Computed values

Formula, Space group, Method, ΔHf [eV/atom]
Ag2CuInF6, "P21/c, no. 14", r²SCAN, -1.80
LiTh2(PO4)3, "Cc, no. 9", r²SCAN, -3.11
BaLa2Pd9, R-3m, r²SCAN, -0.69
Fe3IBr7, "P1, no. 1", r²SCAN+U+rVV10, -0.62